Simulation summary

| compound | symmetry | system | theory | remark | ionisation energy [eV] |
|---|---|---|---|---|---|
| Li2TeCl6 | P-31m | sheet, 3 layers | r²SCAN+D3(BJ)-ATM | - | 7.46 |
| InSbSe3 | - | neutral vacancy on the selenium sublattice (next to 1 In and 2 Sb) in a sheet, 20 atoms per supercell | DFT (LDA) | - | 5.10 |
| Al2SbBi | I-42d | (110) surface, 17.7 Å film | TASK | - | 4.79 |
| Ag2HgGeS3Se | Cm, monoclinic | (010) surface plane, 4.0-Å-thick slab | rMS-RPBEl | - | 5.85 |
| SrGe2I6 | - | neutral vacancy on the iodine sublattice (next to 1 Ge and 2 Sr) in a sheet, 27 atoms per supercell | DFT-r2SCAN | doubtful | 4.94 |
| dicesium selenide (Cs2Se) | - | (010) film, approximately 10 Å thick, with Rb on the outermost Cs sites | DFT (LDA) | - | 3.23 |
| ordered InP0.25Sb0.75 | R3m, rhombohedral | (11-20) surface plane, 4.5-Å-thick slab | DFT-PBEsol | - | 4.95 |
| CsLi2BiBr6 | R-3, rhombohedral | (11-20) surface plane, 10.4-Å-thick slab | DFT-r2SCAN | - | 6.89 |
| PrTlTe2 | R-3m | (11-20) surface, 4.5 Å film | r²SCAN+SOC | - | 4.99 |
| VCdI4 | - | neutral vanadium antisite on the iodine site (next to 1 Cd and 2 V) in a sheet, 36 atoms per supercell | DFT-HSE06 | doubtful | 5.43 |
| Rb2NaP | P63/mmc | (10-10) surface, 9.1 Å film | DFT-PBEsol | - | 2.23 |
| silver nickel oxide (AgNiO2) | C2/m, monoclinic | (100) surface plane, 15.6-Å-thick slab | r²SCAN+rVV10 | - | 5.39 |